hybrid DFT (HSE06) run on SrNbIr (P4/nmm) (remark: doubtful: it includes the strain energy of another functional's geometry) finished: formation energy per atom = -0.37 eV atom⁻¹
DFT (r2SCAN) run on LiMnZrS4 (Imma) finished: cell volume per atom = 20.1 Å³ per atom
hybrid DFT (HSE06) run on hexagonal YGaO3 (P63cm), Cu substitutional on Ga, 1 out of 6 finished: substitutional energy = 4.35 eV
DFT (r2SCAN) run on SrGa2Se2Te2 (Cccm), neutral missing Ga atom, calculated in a cell of 28 atoms (remark: doubtful: the moment doesn't fit the electron count, so bands are partly filled on this k-mesh) finished: net spin magnetisation per cell = 0.500 μB, largest local spin magnetic moment μ_spin = 0.074 μB
HSE12 run on wurtzite GaAs (P63mc), Sb substituting for As, 1 in 24 finished: calculated widest band gap in the vicinity of the Fermi level = 1.654 eV, calculated energy gap between occupied and unoccupied states = 1.654 eV; vs measured: GaAs (phase not stated): band gap = 1.5 eV (p-type, from I-V curves on (110) surface, scanning tunneling spectroscopy)
SG4 run on Be6NiZn (R-3m), (11-20) slab, d_slab = 9.2 Å finished: mean density of states in a window of roughly ±0.2 eV centred on EF = 0.286 states/eV per atom
PET-MAD-S 1.6 (machine-learned potential) run on TaMo15 (Pm-3m), neutral missing Mo atom (site 2 of 4), 32-atom cell, Ta-rich growth conditions finished: formation energy E_f = 2.88 eV
DFT (PBEsol) run on SrIrSi (P213), (001) slab, d_slab = 6.4 Å finished: E_surf = 1.25 J/m²